| Compound | Space group | Method | Mean Li–neighbor distance (4 nearest neighbors) [angstrom] | Mean Ag–neighbor distance (4 nearest neighbors) [angstrom] |
|---|---|---|---|---|
| monoclinic Cs4Li3AgTi2Te8 | C2 | DFT (PBEsol) | 2.762 | 2.780 |